DFT results

| compound | symmetry | case | functional | ionization potential [eV] |
|---|---|---|---|---|
| Y2SiO4(CO3) | P-1 | (100) slab, outermost layer O, subsurface 2 O, from the bulk band edges | r²SCAN | 7.56 |
| Sn2H3CPO3Cl2 | P-1 | (01-1) slab, outermost layer SnH, subsurface Cl, from the bulk band edges | r2SCAN+rVV10 | 6.03 |